Task: estimate the HSE06, of the electrons alone, at long wavelengths result for Li3BrF6 (Cm, monoclinic).
Answer: birefringence 0.183 and refractive index 1.480

Task: estimate the r²SCAN+rVV10 result for MoTe2 (Pmn21).
Answer: density 7.46 g/cm³, energy above competing phases 15 meV/atom, cohesive energy 3.96 eV/atom and states at Fermi level 0.22 per eV per atom
Experiment gives MoTe2 (P63/mmc) a density of 7.7 g/cm³ and a cohesive energy of 4.05 eV per atom (heats of formation).

Task: estimate the DFT-r2SCAN result for LiZnNb3O9 (P3c1, trigonal).
Answer: density 5.08 g/cm³ and cohesive energy 6.08 eV/atom

Task: estimate the r²SCAN, of the electrons alone, at long wavelengths result for Sr2AuTaO6 (I4/m).
Answer: refractive index 2.290 and birefringence 0.387